First-principles data

| Formula | System | Theory | Shortest W-Br distance (center to ligand) [Å] | Longest W-Br distance (center to ligand) [Å] | Smallest Br-W-Br angle [degrees] | Largest Br-W-Br angle [degrees] |
|---|---|---|---|---|---|---|
| gaseous WBr6⁻ | doublet, anion of: tungsten hexabromide | ωB97X-D3(BJ) | 2.470 | 2.482 | 90 | 180 |